{"compound": "monoclinic barium bismuth niobium oxide Ba2BiNbO6(010) surface", "space_group": "C2/m", "system": "12.0 Å thick film", "method": "DFT (r2SCAN)", "electron affinity [eV]": 2.30}
{"compound": "tetragonal rubidium palladium hydride Rb2PdH4(100) surface", "space_group": "I4/mmm", "system": "12.0 Å thick film", "method": "SOGGA", "electron affinity [eV]": 1.98}
{"compound": "orthorhombic Sr2Sn intermetallic", "space_group": "Pnma", "system": "(001) surface, 20.0 Å thick film", "method": "r2SCAN+D3(BJ)", "electron affinity [eV]": 2.22}
{"compound": "hexagonal francium scandium selenide FrScSe2(11-20) surface", "space_group": "P6_3/mmc", "system": "4.0 Å thick film", "method": "N12-SX", "electron affinity [eV]": 1.71}
{"compound": "magnesium cadmium sulfide MgCd2S3", "system": "(10-10) film, ~10 Å thick ({211} of the parent cubic lattice), outermost Cd replaced by Mn", "method": "hybrid DFT (HSE06)", "electron affinity [eV]": 3.86}
{"compound": "monoclinic GeSbSe", "space_group": "C2/m", "system": "sheet, 1 ML", "method": "HSEsol", "electron affinity [eV]": 4.14}
{"compound": "monoclinic MgCd2STe2(010) surface", "space_group": "Cm", "system": "6.6 Å thick film", "method": "hybrid DFT (HSE06)", "electron affinity [eV]": 3.38}
{"compound": "SrGeF", "system": "(11-20) film, about 8 Å thick (on the ordered crystal's own axes), with Pb for the outermost Ge", "method": "HSEsol", "electron affinity [eV]": 3.09}
{"compound": "monoclinic ordered Sn0.5Ge0.5Sb2Te4", "space_group": "C2/m", "system": "sheet, 2 layers thick", "method": "DFT (LDA)", "electron affinity [eV]": 4.27}
{"compound": "rhombohedral InSbO3(11-20) surface", "space_group": "R3m", "system": "11.9 Å thick film", "method": "DFT (PBEsol)", "remark": "doubtful: the cells may differ in a second way, such as a distortion that only some of them made, so their differences needn't come from the stated change", "electron affinity [eV]": 4.03}
{"compound": "monoclinic ordered MoS0.6Se1.4", "space_group": "Cm", "system": "sheet, 2 layers thick", "method": "r2SCAN+D3(BJ)", "remark": "doubtful", "electron affinity [eV]": 4.20}
{"compound": "monoclinic rubidium zinc iodide RbZnI3(001) surface", "space_group": "C2/m", "system": "17.5 Å thick film", "method": "DFT (r2SCAN)", "electron affinity [eV]": 2.27}